Compound, Space group, Case, Theory, Result
AsSO, "I4/mmm, tetragonal", -, DFT-LDA, lowest zone-center optical phonon frequency (negative if imaginary) -139.6 cm⁻¹
ZrPtSe2Te2, "P-3m1, trigonal", -, HSE06+D3(BJ), electronic DOS in a window of about ±0.2 eV centered on the Fermi energy 0.171 states/eV per atom
LaPdInGa2, Imm2, -, r²SCAN, volume per atom 21.7 Å^3/atom
Zr3Au2In, "P4/mmm, tetragonal", +2% axial strain in the [001] direction, r²SCAN, lattice parameter a 3.112 Å; lattice parameter c 12.62 Å; density 10.63 g/cm^3; nearest-neighbor distance averaged over all atoms 3.006 Å; min. Au–1NN distance 2.981 Å; d_max from Au to its first coordination shell 3.112 Å